DFT results

Crystal  Symmetry  System  Functional  Remark  Result
monoclinic CaLa2Se4 (calcium lanthanum selenide)  P2/m  neutral selenium-site vacancy (5-fold site), 28-atom host supercell, chemical potentials taken from the elemental phases  r2SCAN+D3(BJ)-ATM  doubtful: it includes the strain energy of another functional's geometry  defect formation energy 5.10 eV
TaNb2W8  C2/m  (110) surface, 9.3 Å film  HSEsol  -  vacuum work function 3.92 eV
CuAl2AsSe2  I-4m2  (100) surface, 7.9 Å film  r2SCAN meta-GGA  -  surface energy γ 0.64 J/m²
tetragonal Sc3GeN  P4/mbm  -  MACE-MPA-0 (machine-learned potential)  -  cell volume per atom 16.6 Å3/atom
rhombohedral Ag-Al compound Ag3Al(11-20) slab  R-3m  7.2 Å slab  DFT-LDA  -  vacuum work function 4.64 eV
Ga5AlSb6  Pm  neutral Al-on-Ga antisite (site 4 of 5), 24-atom cell  HSE06 hybrid DFT  -  calculated widest gap in the density of states around EF 1.003 eV; calculated energy gap between occupied and unoccupied states 1.003 eV
tetragonal SrSiAs2  I-42d  -  N12-SX  -  calculated band gap Eg 1.51 eV
orthorhombic ordered Ge2.5Si1.5C(010) slab  Imm2  5.4 Å slab  PET-OMAD-S (machine-learned potential)  -  surface energy γ 1.00 J/m²
hexagonal HfPtGe (hafnium platinum germanide)  P-62m  (10-10) surface plane, 5.8 Å slab  DFT (PBEsol)  -  vacuum work function 4.05 eV
orthorhombic Ca-Ag-In compound CaAg2In5  Immm  substitutional lithium on the silver site, sublattice concentration 1/6  r2SCAN+SOC  -  density of states N(E) averaged over approximately EF ± 0.4 eV 0.298 states/eV per atom
LiTaO2  P63/mmc  (11-20) surface, 4.3 Å film  SevenNet-0 (machine-learned potential)  -  surface energy γ 1.53 J/m²
tetragonal LaMn2GeSi(100) slab  I4mm  4.0 Å slab  HSE06 hybrid DFT  -  density of states N(E) averaged over approximately EF ± 0.2 eV 0.421 states/eV per atom; spin polarisation of the electronic states near the Fermi level -21.47 %; largest local spin magnetic moment μ_spin 4.095 Bohr magnetons
monoclinic Li-La-Au-Zn compound LiLaAu2Zn2  C2/m  -  HSE06 hybrid DFT  -  density of states N(E) averaged over approximately EF ± 0.4 eV 0.440 states/eV per atom
rhombohedral CsPbAs (cesium lead arsenide)  R3m  (010) surface plane, 19.6 Å slab  HISS  -  calculated band gap Eg 0.73 eV
trirutile WV2O6  -  substitutional scandium on the tungsten site, sublattice concentration 1/4  DFT (PBEsol)  -  energy of substitution -3.92 eV
K2AlH5  P4/mmm  Sn substituting for Al, 1 in 4  r2SCAN meta-GGA  doubtful: the moment doesn't fit the electron count, so bands are partly filled on this k-mesh  total spin magnetic moment of the cell 0.556 Bohr magnetons; largest local spin magnetic moment μ_spin 0.058 Bohr magnetons